Simulation summary

Formula & System & Theory & Log10 of the forward rate constant in s⁻¹ (200 °C) & Log10 of the forward rate constant in s⁻¹ (300 °C) & Log10 of the forward rate constant in s⁻¹ (400 °C) & Log10 of the backward rate constant in s⁻¹ (300 °C, per site at unit coverages) \\
\hline
elementary step HCOOH* → COOH* + H* on Mo(110) precovered with 2.3 cyclopentadienyl groups per nm² & surface cell area 1.75 nm² & harmonic transition-state theory on RPBE//rev-vdW-DF2 & 12.2 & 12.4 & 12.6 & 5.4 \\